compound & symmetry & case & theory & result \\
\hline
LiBiSn2O6 & R3 & - & MACE-MPA-0 (machine-learned potential) & shear modulus (Hill average) 53.35 GPa; Young's modulus (Hill average) 136.9 GPa; elastic constant C11 192.8 GPa; elastic constant C12 87.50 GPa; elastic constant C13 59.31 GPa; elastic constant C33 158.6 GPa \\
LaYRh2As2 & Pmm2, orthorhombic & (2+2) SL & PET-OMat-S (machine-learned potential) & shear modulus (Hill average) 21.79 GPa; Young's modulus (Hill average) 61.22 GPa; Poisson's ratio (Hill average) 0.405; longitudinal speed of sound in a polycrystal 4.242 km/s; transverse speed of sound in a polycrystal 1.696 km/s; elastic Debye temperature 206.3 K \\
ZnSnSbAs & P-4, tetragonal & (2+2) SL & PET-MAD-S 1.6 (machine-learned potential) & shear modulus (Hill average) 27.83 GPa; Young's modulus (Hill average) 70.62 GPa; Poisson's ratio (Hill average) 0.269; longitudinal speed of sound in a polycrystal 3.964 km/s; transverse speed of sound in a polycrystal 2.230 km/s; elastic Debye temperature 242.6 K \\
SnGeS2Se2 & P3m1 & 2 + 2 superlattice & PBE+D3(BJ) & shear modulus (Hill average) 21.12 GPa; Young's modulus (Hill average) 53.21 GPa; elastic constant C11 118.2 GPa; elastic constant C12 36.01 GPa; elastic constant C13 16.91 GPa; elastic constant C33 31.38 GPa \\
Ga6As4BiSb & P-4m2, tetragonal & (1+1) SL & MACE-MPA-0 (machine-learned potential) & shear modulus (Hill average) 24.61 GPa; Young's modulus (Hill average) 63.58 GPa \\
TiSnO4 & Cmmm, orthorhombic & (1+1) SL & rigid-ion Morse (force field) & shear modulus (Hill average) 124.4 GPa; Young's modulus (Hill average) 314.4 GPa; Poisson's ratio (Hill average) 0.264; longitudinal speed of sound in a polycrystal 8.246 km/s; transverse speed of sound in a polycrystal 4.673 km/s; elastic Debye temperature 691.4 K \\